NiZn, (110) film, about 12 Å thick, with Ag for the outermost Zn by PBE -> mean nearest-neighbour (NN) spacing 2.493 Å, separation of the outermost nuclei along the surface normal 10.31 Å, nearest-neighbor distance between a substituted site and the rest of the film 2.589 Å
alpha-Hg2MoO4 [C2/c], sheet, 2 layers by r2SCAN+rVV10 -> mean nearest-neighbour (NN) spacing 1.906 Å, separation of the outermost nuclei along the surface normal 10.41 Å, mean interlayer spacing ⟨d⟩ 5.874 Å
AuCuSb [Pmm2], (010) surface, 14.7 Å film by PBEsol -> mean nearest-neighbour (NN) spacing 2.640 Å, slab thickness between the outermost nuclei 13.13 Å, min. internuclear distance 2.436 Å
InAlO3 [R3c], (11-20) surface, 7.7 Å film by PBEsol -> mean nearest-neighbour (NN) spacing 1.906 Å, slab thickness between the outermost nuclei 6.998 Å, min. internuclear distance 1.802 Å
AsIn$_{3}$Sb$_{2}$(0 1 0) [Imm2], film thickness 13.8 Å by PBE -> mean nearest-neighbour (NN) spacing 2.743 Å, slab thickness between the outermost nuclei 12.03 Å, min. internuclear distance 2.655 Å
ordered AlP$_{0.8}$As$_{0.2}$(1 0 0) [Imm2], film thickness 5.8 Å by r2SCAN -> mean nearest-neighbour (NN) spacing 2.343 Å, slab thickness between the outermost nuclei 4.435 Å, min. internuclear distance 2.312 Å
NbW$_{2}$(1 0 0) [Fmmm], film thickness 6.4 Å by PBE -> mean nearest-neighbour (NN) spacing 2.570 Å, slab thickness between the outermost nuclei 4.794 Å, min. internuclear distance 2.490 Å
h-tungstia(11-20) [P6/mmm], film thickness 4.9 Å by PBEsol -> mean nearest-neighbour (NN) spacing 1.820 Å, slab thickness between the outermost nuclei 5.112 Å, min. internuclear distance 1.742 Å
anatase-type ZrO2 [I41/amd], (110) surface, 4.2 Å film by PBEsol -> mean nearest-neighbour (NN) spacing 1.960 Å, slab thickness between the outermost nuclei 2.911 Å, min. internuclear distance 1.920 Å
ordered Mg$_{0.5}$Cd$_{0.5}$S(11-20) [R3m], film thickness 4.1 Å by r2SCAN -> mean nearest-neighbour (NN) spacing 2.389 Å, slab thickness between the outermost nuclei 2.472 Å, min. internuclear distance 2.360 Å
MoSeTe [P63mc], sheet, 1 layer by rev-vdW-DF2 -> mean nearest-neighbour (NN) spacing 2.608 Å, separation of the outermost nuclei along the surface normal 3.493 Å, lattice parameter a 3.415 Å
Mo3InSe3 [P63/m], (0001) surface, 9.0 Å film by PBEsol -> mean nearest-neighbour (NN) spacing 2.626 Å, slab thickness between the outermost nuclei 6.872 Å, min. internuclear distance 2.514 Å